PET-OMat-S (machine-learned potential) gives MgSc2N (P63/mmc) an elastic constant C44 of 18.01 GPa, a Poisson's ratio (Hill average) of 0.291, a longitudinal speed of sound in a polycrystal of 6.399 km/s, a transverse speed of sound in a polycrystal of 3.471 km/s and an elastic Debye temperature of 440.8 K. DFT (LDA) predicts that Y2Ag4Ga3Si (#38) has a density of states within about 0.4 eV of the Fermi level of 0.415 states/eV per atom. DFT-r2SCAN predicts that Heusler TiCu2Al (uniaxially strained by +1.5% along [110]) has a density of 6.234 g/cm³, a mean distance to the nearest neighbour of 2.584 Å, a shortest distance from Cu to its first shell of neighbours of 2.583 Å, a longest distance from Cu to its first shell of neighbours of 2.607 Å and a mean transverse strain of -0.449 %. HSE06+BSE gives Mg6GeO8 (#225) (-1.5% equibiaxial strain in (001)) a refractive index at 589 nm with excitons of 1.815. PET-OMat-S (machine-learned potential) gives PbGe13 (I-4m2) a lowest optical phonon at the zone centre (negative if imaginary) of 32.89 cm⁻¹, a mean lattice thermal conductivity at 300 K of 12.08 W/(m K), a lattice thermal conductivity across the c axis at 300 K of 15.45 W/(m K) and a mean lattice thermal conductivity at 300 K with a single isotope of each element of 12.94 W/(m K). DFT-r2SCAN gives In4GaAs5 (#82) a volume of 27.2 Å³/atom. MACE-MPA-0 (machine-learned potential) gives InB3Sb4 (#115) (remark: doubtful: it relaxed to a cell whose proportions differ from the given one's by over 8%; without LO-TO splitting) a top optical phonon of 470 cm-1. HISS predicts that HfRuI6 (#162) (-1.5% equibiaxial strain in (0001)) has a computed smallest direct gap of 3.265 eV. SCAN+rVV10 predicts that VMn2Al (#225) (remark: doubtful) has an energy of formation of -0.40 eV/atom. DFT-r2SCAN predicts that BaCa2SeO6 (#148) (+1% equibiaxial strain in (0001)) has a static permittivity of 13.7. DFT-PBEsol predicts that MgLa2GeO6 (R-3) (+1% uniaxial strain along [11-20]) has a mean electronic relative permittivity of 4.783 and a long-wavelength refractive index (mean over directions) of 2.187. DFT-PBEsol gives Al3AsSb2 (#156) a lowest optical phonon at the zone centre (negative if imaginary) of 44.39 cm⁻¹, a mean lattice thermal conductivity at 300 K of 27.11 W/(m K), a lattice thermal conductivity across the c axis at 300 K of 28.60 W/(m K), a lattice thermal conductivity along the c axis at 300 K of 24.12 W/(m K) and a mean lattice thermal conductivity at 300 K with a single isotope of each element of 27.52 W/(m K). MS0 gives La2Cu (I4/mcm) an energy of formation of -0.07 eV/atom. PET-OMat-S (machine-learned potential) gives Sb2Ga2AlN5 (R3m) an elastic constant C11 of 224.0 GPa, an elastic constant C12 of 112.2 GPa, an elastic constant C13 of 5.93 GPa, an elastic constant C33 of 56.30 GPa and an elastic constant C44 of -57.28 GPa. DFT-HSE06 predicts that LaSeO3F (#11) has a lowest optical phonon at the zone centre (negative if imaginary) of 38.88 cm⁻¹. DFT-PBEsol predicts that YPt3Ge (#99) has an energy of formation of -0.91 eV/atom.